DFT results

formula, symmetry, functional, remark, volume [Å³ per atom]
HgInGaTe₄, "I4̄, tetragonal", SCAN, -, 33
Ga3AlP4, Amm2, LDA, -, 20
chalcopyrite zinc silicon phosphide, -, LDA, -, 18
BiSbSeTe₂, "P2₁/m, monoclinic", r2SCAN+D3(BJ), -, 32
TiZrSn₂S₈, "C2/m, monoclinic", optB86b-vdW, -, 22
Ga₃As₂Sb, "Imm2, orthorhombic", PBEsol, -, 25
Fe₆AsP₂, "P6̄, hexagonal", PBE, -, 12
Mg₂Cd₃In₃, "P1, triclinic", PET-OMat-S (machine-learned potential), doubtful, 24